With LDA, we obtain for the (0001) surface of K3Sb in P63/mmc (16.0 Å film) (remark: doubtful: it includes the strain energy of another functional's geometry) a specific surface energy of 0.24 J/m^2.

With PET-MAD-S 1.6 (machine-learned potential), we obtain for the (10-10) face of RuCu2Al6 intermetallic in #164 (3.5 Å film) a specific surface energy of 1.66 J/m^2.

Calculations on the (11-20) face of titanium niobium carbide TiNbC2 in #166 (9.3 Å film) with MACE-MPA-0 (machine-learned potential) yield a specific surface energy of 2.93 J/m^2.

Calculations on the MnP-type NiGe (100) surface (5.4 Å film) with SevenNet-0 (machine-learned potential) yield a specific surface energy of 1.21 J/m^2.

With PET-OMat-S (machine-learned potential), we obtain for the (110) face of FeCo2Pd intermetallic in #99 (7.5 Å film) a specific surface energy of 2.04 J/m^2.

With revPBE+D3(BJ), we obtain for the (010) surface of Sr2CN2Cl2 in C2/m (10.6 Å film) (remark: doubtful: it includes the strain energy of another functional's geometry) a specific surface energy of 0.61 J/m^2.

With r2SCAN, we obtain for the (100) face of palladium nickel germanide PdNiGe in #31 (3.9 Å film) (remark: doubtful: it includes the strain energy of another functional's geometry) a specific surface energy of 1.48 J/m^2.

Calculations on the Gd2O2Se (11-20) surface in #164 (7.7 Å film) with MACE-MPA-0+D3(BJ) (machine-learned potential) yield a specific surface energy of 1.44 J/m^2.

Calculations on the (11-20) surface of GaAlN2 in P3m1 (4.7 Å film) with SevenNet-l3i5 (machine-learned potential) yield a specific surface energy of 1.97 J/m^2.

With PBE+D3(BJ), we obtain for the (11-20) face of copper zinc selenide CuZnSe2 in #160 (3.9 Å film) (remark: doubtful: it includes the strain energy of another functional's geometry) a specific surface energy of 0.58 J/m^2.

With LDA, we obtain for the (110) surface of chalcopyrite CuGaS2 in I-42d (5.7 Å film) (remark: doubtful: it includes the strain energy of another functional's geometry) a specific surface energy of 0.74 J/m^2.

Calculations on the (001) face of nickel hydride NiH in #225 (9.2 Å film) with MACE-MPA-0 (machine-learned potential) yield a specific surface energy of 2.55 J/m^2.

Calculations on the chalcopyrite CdSnAs2 (110) surface in #122 (8.6 Å film) with PET-OMat-S (machine-learned potential) yield a specific surface energy of 0.44 J/m^2.

With PBE, we obtain for the (100) face of lead tin selenide Pb4SnSe5 in #139 (6.4 Å film) (remark: doubtful: it includes the strain energy of another functional's geometry) a specific surface energy of 0.47 J/m^2.

Calculations on the (010) face of hafnium titanium nitride HfTiN in #31 (10.4 Å film) with PBE yield a specific surface energy of 2.69 J/m^2.

Calculations on the (101) face of Zr2Ni intermetallic in #140 (10.0 Å film) with EAM (force field) yield a specific surface energy of 1.90 J/m^2.

With RPBE, we obtain for the (010) face of iridium telluride IrTe2 in #12 (6.0 Å film) (remark: doubtful: it includes the strain energy of another functional's geometry) a specific surface energy of 0.74 J/m^2.

Calculations on the (100) surface of TaAs in I41md (8.7 Å film) with TPSS (remark: doubtful: it includes the strain energy of another functional's geometry) yield a specific surface energy of 2.43 J/m^2.

With PBE, we obtain for the (11-20) surface of gamma-MoC in P-6m2 (10.2 Å film) a specific surface energy of 3.30 J/m^2.

With r2SCAN, we obtain for the (100) surface of Cu3Al in Pmmn (8.5 Å film) (remark: doubtful: it includes the strain energy of another functional's geometry) a specific surface energy of 1.53 J/m^2.

Calculations on the (110) surface of rock-salt ZrC in Fm-3m (8.3 Å film) with PBE yield a specific surface energy of 3.23 J/m^2. As measured, ZrC (Fm-3m) has a mean surface energy of 0.9 J/m².

With MACE-MPA-0 (machine-learned potential), we obtain for the (001) face of baddeleyite (ZrO2) (5.2 Å film) a specific surface energy of 0.92 J/m^2. Measurements on ZrO2 (monoclinic, P21/c) find a mean surface energy of 1.9 J/m² (surface enthalpy, derived from calorimetric data).

Calculations on the (110) surface of MnZn in Pm-3m (10.4 Å film) with PBEsol yield a specific surface energy of 1.88 J/m^2.

With PBEsol, we obtain for the ordered Hf0.5Zr0.5N (110) surface in #123 (11.3 Å film) a specific surface energy of 1.64 J/m^2.